BEEF-vdW on rev-vdW-DF2 geometries gives an ordered monolayer of the amine C4H11N (R-NH2 → RNH2*, R = butyl) on clean rutile SnO2 (110) surface (remark: not checked against measurements; sensitive to the slab's thickness; a small difference, which magnifies errors) a reaction energy per additional molecule as coverage goes from 2.33 to 3.11 nm⁻² (negative if favourable) of -1.1 eV.
optB88-vdW on rev-vdW-DF2 geometries predicts that an ordered monolayer of the carboxylic acid C19H38O2 (R-COOH → RCOO* + H*, R = octadecyl, H* on a surface anion) on unmodified GaN (10-10) surface (remark: not checked against measurements; a small difference, which magnifies errors) has a reaction energy per additional molecule as coverage goes from 2.43 to 3.04 nm⁻² (negative if favourable) of -5.9 eV and a reaction energy per additional molecule as coverage goes from 3.04 to 4.06 nm⁻² (negative if favourable) of -4.3 eV.
optB88-vdW on rev-vdW-DF2 geometries predicts that an ordered monolayer of the phosphonic acid C18H39O3P (R-PO(OH)2 → RPO3H* + H*, R = octadecyl, H* on a surface anion) on clean rutile GeO2 (110) surface (remark: not checked against measurements; sensitive to the slab's thickness; a small difference, which magnifies errors; at one density or more, protons moved, so the layer isn't quite the equation's product) has a reaction energy per additional molecule as coverage goes from 2.80 to 3.74 nm⁻² (negative if favourable) of -3.9 eV.
rev-vdW-DF2 predicts that an ordered monolayer of the phosphonic acid C6H7O3P (R-PO(OH)2 → RPO3H* + ½ H2, R = phenyl) on W(110) (clean surface) (remark: not checked against measurements; a small difference, which magnifies errors; at one density or more, a ring has leant over, and binds through its carbons; at one density or more, a proton has passed between the heads, so the equation gives their average form) has a reaction energy per additional molecule as coverage goes from 3.54 to 4.04 nm⁻² (negative if favourable) of -4.7 eV and a reaction energy per additional molecule as coverage goes from 4.04 to 4.72 nm⁻² (negative if favourable) of -3.1 eV.
rev-vdW-DF2 predicts that an ordered monolayer of the silanetriol C10H7F17O3Si (O-H* + R-Si(OH)3 → O-Si(OH)2R* + H2O, R = 1H,1H,2H,2H-perfluorodecyl) on 4H-SiC(0001) slab whose top Si atoms each carry one OH (remark: not checked against measurements; on the hexagonally stacked one of this polytype's two terraces; the silanes aren't cross-linked; a small difference, which magnifies errors; at one density or more, the reference surface relaxed to a lower form) has a reaction energy per additional molecule as coverage goes from 2.44 to 3.05 nm⁻² (negative if favourable) of -0.5 eV and a reaction energy per additional molecule as coverage goes from 3.05 to 3.49 nm⁻² (negative if favourable) of -0.6 eV.
optB88-vdW on rev-vdW-DF2 geometries gives an ordered monolayer of the thiol C4H10S (R-SH → RS* + ½ H2, R = butyl) on tetragonal W2N of β-Mo2N type, bare (001) surface (remark: not checked against measurements; the uncoated surface has a lower, rebuilt form; a small difference, which magnifies errors) a reaction energy per additional molecule as coverage goes from 3.64 to 5.46 nm⁻² (negative if favourable) of -2.7 eV.
r²SCAN+rVV10 on rev-vdW-DF2 geometries gives an ordered monolayer of the carboxylic acid C7H6O2 (R-COOH → RCOO* + ½ H2, R = phenyl) on Ta(110) (clean surface) (remark: not checked against measurements; a small difference, which magnifies errors; at one density or more, a carboxylate has bent over, and binds through its carbon too) a reaction energy per additional molecule as coverage goes from 3.72 to 4.35 nm⁻² (negative if favourable) of -3.6 eV and a reaction energy per additional molecule as coverage goes from 4.35 to 5.21 nm⁻² (negative if favourable) of -1.2 eV.
rev-vdW-DF2 gives an ordered monolayer of the sulfonic acid C18H38O3S (R-SO3H → RSO3* + ½ H2, R = octadecyl) on bare Au(111) (remark: not checked against measurements; without the herringbone reconstruction; a small difference, which magnifies errors) a reaction energy per additional molecule as coverage goes from 3.43 to 3.92 nm⁻² (negative if favourable) of -1.6 eV and a reaction energy per additional molecule as coverage goes from 3.92 to 4.58 nm⁻² (negative if favourable) of -2.1 eV.
r²SCAN+rVV10 on rev-vdW-DF2 geometries predicts that an ordered monolayer of the thiol C11H22S (R-SH → RS* + ½ H2, R = undec-10-enyl) on bare TiN(100) (remark: not checked against measurements; a small difference, which magnifies errors) has a reaction energy per additional molecule as coverage goes from 3.20 to 3.74 nm⁻² (negative if favourable) of -2.1 eV and a reaction energy per additional molecule as coverage goes from 3.74 to 4.48 nm⁻² (negative if favourable) of -2.0 eV.
BEEF-vdW on rev-vdW-DF2 geometries gives an ordered monolayer of the amine C6H7N (R-NH2 → RNH2*, R = phenyl) on bare tetragonal SrTiO3(001), SrO-ended (remark: not checked against measurements; a small difference, which magnifies errors; at one density or more, protons moved, so the layer isn't quite the equation's product) a reaction energy per additional molecule as coverage goes from 2.20 to 3.30 nm⁻² (negative if favourable) of -0.6 eV and a reaction energy per additional molecule as coverage goes from 3.30 to 4.95 nm⁻² (negative if favourable) of -0.3 eV.
rev-vdW-DF2 predicts that an ordered monolayer of the amine C12H27N (R-NH2 → RNH2*, R = dodecyl) on bare AlN(10-10) (remark: not checked against measurements; a small difference, which magnifies errors; at one density or more, protons moved, so the layer isn't quite the equation's product) has a reaction energy per additional molecule as coverage goes from 2.59 to 3.24 nm⁻² (negative if favourable) of -3.2 eV and a reaction energy per additional molecule as coverage goes from 3.24 to 4.32 nm⁻² (negative if favourable) of -3.0 eV.
r²SCAN+rVV10 on rev-vdW-DF2 geometries gives an ordered monolayer of the thiol C12H23F3S (R-SH → RS* + ½ H2, R = 12,12,12-trifluorododecyl) on bare Ni(111) (remark: not checked against measurements; a small difference, which magnifies errors) a reaction energy per additional molecule as coverage goes from 3.21 to 3.85 nm⁻² (negative if favourable) of -2.7 eV and a reaction energy per additional molecule as coverage goes from 3.85 to 4.81 nm⁻² (negative if favourable) of -2.7 eV.
BEEF-vdW on rev-vdW-DF2 geometries gives an ordered monolayer of the alcohol C18H38O (R-OH → RO* + ½ H2, R = octadecyl) on bare Cu(100) (remark: not checked against measurements; a small difference, which magnifies errors) a reaction energy per additional molecule as coverage goes from 3.94 to 4.51 nm⁻² (negative if favourable) of -2.1 eV and a reaction energy per additional molecule as coverage goes from 4.51 to 5.26 nm⁻² (negative if favourable) of 0.1 eV.
rev-vdW-DF2 gives an ordered monolayer of the phosphonic acid C11H26NO3P (R-PO(OH)2 → RPO3H* + ½ H2, R = 11-aminoundecyl) on Pt(111) (clean surface) (remark: not checked against measurements; a small difference, which magnifies errors) a reaction energy per additional molecule as coverage goes from 3.75 to 4.28 nm⁻² (negative if favourable) of -1.3 eV.
rev-vdW-DF2 gives an ordered monolayer of the sulfonic acid C8H18O3S (R-SO3H → RSO3* + ½ H2, R = octyl) on bare Ir(111) (remark: not checked against measurements; a thicker slab probably binds a little more strongly; a small difference, which magnifies errors) a reaction energy per additional molecule as coverage goes from 3.93 to 4.49 nm⁻² (negative if favourable) of -1.3 eV and a reaction energy per additional molecule as coverage goes from 4.49 to 5.24 nm⁻² (negative if favourable) of -0.6 eV.